Calculated properties

Within DFT (PBEsol), Fe4B3 (#15) is found to have a DOS within ~0.4 eV of EF of 0.685 states/eV per atom, a spin polarisation of the electronic states near the Fermi level of -30.78 % and a largest single-site spin moment (m_max) of 1.709 μ_B.

ordered Ge0.75Si1.25C (#6) ((100) in-plane biaxial strain of -0.8%) was studied in DFT (LDA), where its DOS within ~0.4 eV of EF equals 0.176 states/eV per atom.

Within DFT (PBE), Pt3VTe8 (#10) is found to have a DOS within ~0.4 eV of EF of 0.474 states/eV per atom, a spin polarisation of the electronic states near the Fermi level of 32.52 % and a largest single-site spin moment (m_max) of 1.765 μ_B.

WTa5C6 (#12) was studied in DFT (r2SCAN), where its DOS within ~0.4 eV of EF equals 0.330 states/eV per atom.

Within DFT (PBEsol), ordered Li9Sn2.5Si1.5 (#156) (lattice fixed to that of Li18Si3Ge5) is found to have a DOS within ~0.4 eV of EF of 0.199 states/eV per atom.

Within DFT (r2SCAN), Sn3AlV12 (#47) (remark: doubtful) is found to have a DOS within ~0.4 eV of EF of 1.151 states/eV per atom.

Co2Sc3Ge3 (#63) ((001)-plane biaxial strain: +2%, cell clamped out of plane) was studied in optB86b-vdW, where its DOS within ~0.4 eV of EF equals 0.716 states/eV per atom.

Within DFT (PBE), MoZrNb2O8 (#25) is found to have a DOS within ~0.4 eV of EF of 0.823 states/eV per atom.

Ga8Mn4La (#139) was studied in DFT (PBE), where its DOS within ~0.4 eV of EF equals 0.574 states/eV per atom, its spin polarisation of the electronic states near the Fermi level equals -18.71 % and its largest single-site spin moment (m_max) equals 2.335 μ_B.

Within DFT (PBEsol), NiPdPtFe (#25) is found to have a DOS within ~0.4 eV of EF of 0.991 states/eV per atom, a spin polarisation of the electronic states near the Fermi level of -52.28 % and a largest single-site spin moment (m_max) of 3.158 μ_B.

CdSn5Se6 (Cmm2) (+1% uniaxial strain along [010]) was studied in r2SCAN+rVV10, where its DOS within ~0.4 eV of EF equals 0.126 states/eV per atom.

NbTaSSe3 (#156) ((0001) in-plane biaxial strain of -1.5%) was studied in PBE+D3(BJ) (remark: doubtful), where its DOS within ~0.4 eV of EF equals 0.670 states/eV per atom.

Ta7HfN8 (#65) was studied in DFT (PBEsol), where its DOS within ~0.4 eV of EF equals 0.393 states/eV per atom.

Within DFT (PBEsol), Ru7Nb4Ta3 (#99) ((001)-plane biaxial strain: +2.25%, cell clamped out of plane) is found to have a DOS within ~0.4 eV of EF of 0.954 states/eV per atom.

Within DFT (r2SCAN), Mg4Hg3O7 (R-3m) (remark: doubtful) is found to have a DOS within ~0.4 eV of EF of 0.048 states/eV per atom.

Within DFT (PBEsol), beta-CuSe ((001) in-plane biaxial strain of +1.6%) is found to have a DOS within ~0.4 eV of EF of 0.391 states/eV per atom and an elastic strain energy of 5.113 meV/atom.

Within DFT (PBE), TaZrHfN3 (#164) is found to have a DOS within ~0.4 eV of EF of 0.327 states/eV per atom.

Within DFT (PBE), AlMn2O4 (#74) ((001)-plane biaxial strain: +1.5%, cell clamped out of plane) (remark: doubtful) is found to have a DOS within ~0.4 eV of EF of 0.345 states/eV per atom.

Within WC, Sc3La4LuSi4 (#12) (uniaxial strain ε = +1% along [001]) is found to have a DOS within ~0.4 eV of EF of 1.098 states/eV per atom.

NbSi5C6 (P3m1) was studied in WC, where its DOS within ~0.4 eV of EF equals 0.229 states/eV per atom.

Within DFT (PBEsol), PdPtGeSi (#9) is found to have a DOS within ~0.4 eV of EF of 0.261 states/eV per atom and a configurational energy (Pm ordering taken as zero) of -10.31 meV/atom.

Within r2SCAN+rVV10, GaAlNAs (#8) (Cm ordering, 56% unlike pairs) is found to have a DOS within ~0.4 eV of EF of 0.107 states/eV per atom.

Within DFT (PBE), Pd3Co5Fe8 (#35) ((001)-plane biaxial strain: +3%, cell clamped out of plane) is found to have a DOS within ~0.4 eV of EF of 0.859 states/eV per atom, a spin polarisation of the electronic states near the Fermi level of -65.85 %, a largest single-site spin moment (m_max) of 2.963 μ_B, an elastic strain energy of 24.37 meV/atom and a ⟨σ∥⟩ (tension positive) of 9.926 GPa.

Within DFT (PBE), Co4NbTi (#51) ((010) in-plane biaxial strain of +1.6%) is found to have a DOS within ~0.4 eV of EF of 1.490 states/eV per atom, a spin polarisation of the electronic states near the Fermi level of -10.78 % and a largest single-site spin moment (m_max) of 0.426 μ_B.